Calculated properties

r2SCAN+rVV10 run on Ge28Sb12Se60 glass (remark: a learned potential made the glass) finished: density = 4.652 g/cm³, Young's modulus = 20.4 GPa, mean coordination = 2.68, mean bond length = 2.469 Å, formation energy = -0.181 eV/atom
r2SCAN+rVV10 run on 50.3HfO2·38SiO2·6.1Al2O3·5.6Y2O3 glass (remark: a learned potential made the glass) finished: density = 6.009 g/cm³, Young's modulus = 110 GPa, mean coordination of the cations = 5.28, mean bond length = 1.977 Å, formation energy = -3.41 eV/atom
r2SCAN+rVV10 run on 50.3ZnO·25.1SnO2·9.3Al2O3·15.3WO3 glass (remark: a learned potential made the glass) finished: density = 5.821 g/cm³, Young's modulus = 94.2 GPa, mean coordination of the cations = 4.83, mean bond length = 1.961 Å, formation energy = -2.02 eV/atom
r2SCAN+rVV10 run on 65.2HfO2·24.3SiO2·10.5Al2O3 glass (remark: a learned potential made the glass) finished: density = 6.779 g/cm³, Young's modulus = 131 GPa, mean coordination of the cations = 5.44, mean bond length = 1.984 Å, formation energy = -3.44 eV/atom
r2SCAN+rVV10 run on Si19Te81 glass (remark: a learned potential made the glass) finished: density = 4.989 g/cm³, Young's modulus = 17.2 GPa, mean coordination = 2.46, mean bond length = 2.646 Å, formation energy = 0.0592 eV/atom
r2SCAN+rVV10 run on amorphous Ga44Si30Zn26 oxide (remark: a learned potential made the glass) finished: density = 4.065 g/cm³, Young's modulus = 83.8 GPa, mean coordination of the cations = 4.22, mean bond length = 1.835 Å, formation energy = -2.23 eV/atom
r2SCAN meta-GGA run on glassy Fe62Ni21B7P10 (remark: a learned potential made the glass) finished: density = 7.501 g/cm³, mean coordination = 12.1, mean bond length = 2.505 Å, formation energy = -0.0511 eV/atom
r2SCAN+rVV10 run on 37.5HfO2·37.5ZrO2·17.5Ta2O5·7.5La2O3 glass (remark: a learned potential made the glass) finished: density = 7.335 g/cm³, Young's modulus = 111 GPa, mean coordination of the cations = 6.29, mean bond length = 2.132 Å, formation energy = -3.50 eV/atom
r2SCAN+rVV10 run on 71HfO2·25.2Nb2O5·3.9La2O3 glass (remark: a learned potential made the glass) finished: density = 7.299 g/cm³, Young's modulus = 121 GPa, mean coordination of the cations = 6.25, mean bond length = 2.091 Å, formation energy = -3.37 eV/atom
a learned potential run on Al0.6Si0.4O1.3N0.266 glass finished: density = 2.763 g/cm³, number density = 82.19 atoms/nm³, mean coordination of the cations = 4.211
r2SCAN+rVV10 run on 32.8In2O3·31.1Al2O3·36.1SnO2 glass (remark: a learned potential made the glass) finished: density = 5.592 g/cm³, Young's modulus = 119 GPa, mean coordination of the cations = 5.29, mean bond length = 2.022 Å, formation energy = -2.29 eV/atom
r2SCAN+rVV10 run on 88Al2O3·12Y2O3 glass (remark: a learned potential made the glass) finished: density = 3.406 g/cm³, Young's modulus = 142 GPa, mean coordination of the cations = 4.79, mean bond length = 1.893 Å, formation energy = -3.31 eV/atom
r2SCAN+rVV10 run on Sb28Se72 glass (remark: a learned potential made the glass) finished: density = 5.002 g/cm³, Young's modulus = 18.3 GPa, mean bond length = 2.579 Å, formation energy = -0.0906 eV/atom
r2SCAN+rVV10 run on 94.2ZrO2·5.8Al2O3 glass (remark: a learned potential made the glass) finished: density = 5.281 g/cm³, Young's modulus = 130 GPa, mean coordination of the cations = 6.30, mean bond length = 2.106 Å, formation energy = -3.62 eV/atom
r2SCAN+rVV10 run on 29.4In2O3·39.2SiO2·10.5Al2O3·21SnO2 glass (remark: a learned potential made the glass) finished: density = 5.058 g/cm³, Young's modulus = 105 GPa, mean coordination of the cations = 5.03, mean bond length = 1.976 Å, formation energy = -2.32 eV/atom
r2SCAN+rVV10 run on 67Ta2O5·17Nb2O5·16La2O3 glass (remark: a learned potential made the glass) finished: density = 6.927 g/cm³, Young's modulus = 83.6 GPa, mean coordination of the cations = 5.98, mean bond length = 2.076 Å, formation energy = -3.13 eV/atom
r2SCAN meta-GGA run on amorphous Co39Fe36Ta17Ge8 (remark: a learned potential made the glass) finished: density = 10.39 g/cm³, mean coordination = 12.4, mean bond length = 2.628 Å, formation energy = 0.0447 eV/atom
r2SCAN+rVV10 run on 62.6Nb2O5·37.4TiO2 glass (remark: a learned potential made the glass) finished: density = 4.301 g/cm³, Young's modulus = 80.3 GPa, mean coordination of the cations = 5.63, mean bond length = 1.955 Å, formation energy = -2.93 eV/atom
r2SCAN+rVV10 run on amorphous Sb19Si14Ag5Se62 (remark: a learned potential made the glass) finished: density = 4.564 g/cm³, Young's modulus = 18.3 GPa, mean coordination = 2.74, mean bond length = 2.500 Å, formation energy = -0.250 eV/atom
r2SCAN+rVV10 run on 70.7SnO2·19.8In2O3·9.6GeO2 glass (remark: a learned potential made the glass) finished: density = 6.529 g/cm³, Young's modulus = 112 GPa, mean coordination of the cations = 5.73, mean bond length = 2.082 Å, formation energy = -1.76 eV/atom
r2SCAN meta-GGA run on glassy W66Ca16B18 (remark: a learned potential made the glass) finished: density = 12.18 g/cm³, mean coordination = 11.7, mean bond length = 2.870 Å, formation energy = 0.361 eV/atom
r2SCAN+rVV10 run on 90.1SiO2·5.5Al2O3·4.4Y2O3 glass (remark: a learned potential made the glass) finished: density = 2.525 g/cm³, Young's modulus = 72.3 GPa, mean coordination of the cations = 4.17, mean bond length = 1.719 Å, formation energy = -3.04 eV/atom
r2SCAN+rVV10 run on Ge27Sb28Te6Se39 glass (remark: a learned potential made the glass) finished: density = 5.183 g/cm³, Young's modulus = 25.6 GPa, mean coordination = 2.88, mean bond length = 2.612 Å, formation energy = -0.0658 eV/atom
r2SCAN+rVV10 run on 53.8B2O3·33.8MgO·12.3ZrO2 glass (remark: a learned potential made the glass) finished: density = 2.550 g/cm³, Young's modulus = 62.4 GPa, mean coordination of the cations = 3.81, mean bond length = 1.675 Å, formation energy = -2.72 eV/atom
r2SCAN+rVV10 run on 65.7Bi2O3·19Nb2O5·5.7La2O3·9.5PbO glass (remark: a learned potential made the glass) finished: density = 7.784 g/cm³, Young's modulus = 50.1 GPa, mean coordination of the cations = 5.39, mean bond length = 2.252 Å, formation energy = -1.88 eV/atom
r2SCAN+rVV10 run on Ge30As29Te29Se12 glass (remark: a learned potential made the glass) finished: density = 5.036 g/cm³, Young's modulus = 23.2 GPa, mean coordination = 2.91, mean bond length = 2.547 Å, formation energy = 0.0351 eV/atom
r2SCAN+rVV10 run on amorphous Ge11As8Se81 (remark: a learned potential made the glass) finished: density = 4.264 g/cm³, Young's modulus = 13.3 GPa, mean coordination = 2.30, mean bond length = 2.383 Å, formation energy = -0.0330 eV/atom
r2SCAN+rVV10 run on 59.1HfO2·13.6Al2O3·27.3ZrO2 glass (remark: a learned potential made the glass) finished: density = 7.250 g/cm³, Young's modulus = 152 GPa, mean coordination of the cations = 6.02, mean bond length = 2.060 Å, formation energy = -3.58 eV/atom
r2SCAN+rVV10 run on amorphous Y58Ta42 oxide (remark: a learned potential made the glass) finished: density = 6.587 g/cm³, Young's modulus = 107 GPa, mean coordination of the cations = 6.36, mean bond length = 2.186 Å, formation energy = -3.52 eV/atom
r2SCAN+rVV10 run on 41Nb2O5·39La2O3·20Al2O3 glass (remark: a learned potential made the glass) finished: density = 5.111 g/cm³, Young's modulus = 79.9 GPa, mean coordination of the cations = 6.07, mean bond length = 2.204 Å, formation energy = -3.30 eV/atom
r2SCAN+rVV10 run on 74.4SiO2·11.1La2O3·14.4ZrO2 glass (remark: a learned potential made the glass) finished: density = 3.613 g/cm³, Young's modulus = 77.8 GPa, mean coordination of the cations = 4.87, mean bond length = 1.965 Å, formation energy = -3.21 eV/atom
r2SCAN+rVV10 run on 75Ta2O5·25La2O3 glass (remark: a learned potential made the glass) finished: density = 7.588 g/cm³, Young's modulus = 92.1 GPa, mean coordination of the cations = 6.28, mean bond length = 2.138 Å, formation energy = -3.24 eV/atom